tetragonal CdIn₂GeSb₄ (space group I-42m, tetragonal) was studied in Boltzmann equation in r²SCAN+rVV10, where its coherence fraction κC/(κP + κC) at room temperature from r2SCAN BTE calculations equals 1.40 % and its mean relative phonon linewidth at room temperature (BTE, r2SCAN) equals 1.29 %.
Within Boltzmann equation in r²SCAN+rVV10, corundum-type Mg₄Ta₂O₉ (space group P-3c1, trigonal) is found to have a coherence fraction κC/(κP + κC) at room temperature from r2SCAN BTE calculations of 6.00 %, a maximum-to-minimum directional phonon thermal conductivity ratio at room temperature from vdW-corrected r²SCAN of 1.12, a lattice thermal conductivity along the least conductive direction at room temperature (dispersion-corrected r2SCAN) of 8.19 W/m-K, a mode-averaged phonon linewidth normalized by frequency at room temperature in r2SCAN with van der Waals corrections of 1.5 % and an orientation-averaged phonon thermal conductivity at room temperature from r²SCAN Boltzmann transport calculations of 8.53 W/m-K.
tetragonal Cu₂MgSiTe₄ (space group I-42m, tetragonal) was studied in Boltzmann equation in r²SCAN, where its coherence fraction κC/(κP + κC) at room temperature from r2SCAN BTE calculations equals 1.11 %, its κph anisotropy ratio (max/min, 300 K, r2SCAN-BTE) equals 1.27, its lattice contribution to the thermal conductivity along the least conducting axis at room temperature, calculated by solving the BTE with the r²SCAN functional equals 5.23 W/m-K, its mean relative phonon linewidth at room temperature (BTE, r2SCAN) equals 1.23 % and its orientation-averaged phonon thermal conductivity at room temperature from r²SCAN Boltzmann transport calculations equals 6.15 W/m-K.
Within Boltzmann equation in r²SCAN, tetragonal NiNbO₄ (space group I4₁md, tetragonal) is found to have a coherence fraction κC/(κP + κC) at room temperature from r2SCAN BTE calculations of 9.97 % and a mean relative phonon linewidth at room temperature (r2SCAN) of 3.2 %.
Within Boltzmann equation in r²SCAN+rVV10, cubic ordered In₀.₇₅Al₀.₂₅P (space group P-43m, cubic) is found to have a coherence fraction κC/(κP + κC) at room temperature from r2SCAN BTE calculations of 0.45 %, a κph anisotropy ratio (max/min, 300 K, r2SCAN-BTE) of 1.00, a lattice contribution to the thermal conductivity along the least conducting axis at room temperature, calculated by solving the BTE with the r²SCAN functional of 37.70 W/m-K, a mean relative phonon linewidth at room temperature (BTE, r2SCAN) of 0.51 % and an orientation-averaged phonon thermal conductivity at room temperature from r²SCAN Boltzmann transport calculations of 37.70 W/m-K.
Within Boltzmann equation in r²SCAN, monoclinic GaAl₂N₃ (space group Cm, monoclinic) is found to have a coherence fraction κC/(κP + κC) at room temperature from r2SCAN BTE calculations of 0.00 %, a κph anisotropy ratio (max/min, 300 K, r2SCAN-BTE) of 1.48, a lattice contribution to the thermal conductivity along the least conducting axis at room temperature, calculated by solving the BTE with the r²SCAN functional of 105.78 W/m-K, a mean relative phonon linewidth at room temperature (r2SCAN) of 0.3 % and an orientation-averaged phonon thermal conductivity at room temperature from r²SCAN Boltzmann transport calculations of 129.26 W/m-K.
Within Boltzmann equation in r²SCAN+rVV10, BaSi2-type barium digermanide is found to have a coherence fraction κC/(κP + κC) at room temperature from r2SCAN BTE calculations of 9.27 %, a κph anisotropy ratio (max/min, 300 K, r2SCAN-BTE) of 1.28, a lattice contribution to the thermal conductivity along the least conducting axis at room temperature, calculated by solving the BTE with the r²SCAN functional of 1.03 W/m-K, a mean relative phonon linewidth at room temperature (BTE, r2SCAN) of 1.86 % and an orientation-averaged phonon thermal conductivity at room temperature from r²SCAN Boltzmann transport calculations of 1.17 W/m-K.
Within Boltzmann equation in r²SCAN, alpha-sodium vanadium trioxide (space group C2/c, monoclinic) is found to have a coherence fraction κC/(κP + κC) at room temperature from r2SCAN BTE calculations of 33.05 %, a κph anisotropy ratio (max/min, 300 K, r2SCAN-BTE) of 2.71, a lattice contribution to the thermal conductivity along the least conducting axis at room temperature, calculated by solving the BTE with the r²SCAN functional of 0.98 W/m-K, a mean relative phonon linewidth at room temperature (BTE, r2SCAN) of 7.73 % and a r²SCAN-calculated mean κph at room temperature of 1.55 W/m-K.
monoclinic YInS₃ (space group P2₁/m, monoclinic) was studied in Boltzmann equation in r²SCAN, where its coherence fraction κC/(κP + κC) at room temperature from r2SCAN BTE calculations equals 9.83 %, its κL,max/κL,min (r2SCAN, 300 K) equals 1.87, its smallest principal value of the lattice thermal conductivity tensor at room temperature calculated with the r²SCAN functional equals 1.22 W/m-K, its mean relative phonon linewidth at room temperature (r2SCAN) equals 5.0 % and its orientation-averaged phonon thermal conductivity at room temperature from r²SCAN Boltzmann transport calculations equals 1.72 W/m-K.
Within Boltzmann equation in r²SCAN, triclinic AuIn₃O₆ (space group P-1, triclinic) is found to have a coherence fraction κC/(κP + κC) at room temperature from r2SCAN BTE calculations of 4.41 %, a κph anisotropy ratio (max/min, 300 K, r2SCAN-BTE) of 1.56, a lattice contribution to the thermal conductivity along the least conducting axis at room temperature, calculated by solving the BTE with the r²SCAN functional of 5.81 W/m-K, a mean relative phonon linewidth at room temperature (r2SCAN) of 2.5 % and a r²SCAN-calculated mean κph at room temperature of 7.67 W/m-K.
Within Boltzmann equation in r²SCAN, tetragonal calcium metagermanate (space group I4₁/a, tetragonal) is found to have a coherence fraction κC/(κP + κC) at room temperature from r2SCAN BTE calculations of 17.41 % and a mean relative phonon linewidth at room temperature (r2SCAN) of 1.4 %.
monoclinic IrSb₂ (space group P2₁/c, monoclinic) was studied in Boltzmann equation in r²SCAN+rVV10, where its coherence fraction κC/(κP + κC) at room temperature from r2SCAN BTE calculations equals 0.37 %, its κph anisotropy ratio (max/min, 300 K, r2SCAN-BTE) equals 1.29, its lattice contribution to the thermal conductivity along the least conducting axis at room temperature, calculated by solving the BTE with the r²SCAN functional equals 16.70 W/m-K, its mean relative phonon linewidth at room temperature (BTE, r2SCAN) equals 0.22 % and its average κ_lat (r2SCAN+vdW, 300 K) equals 19.76 W/m-K.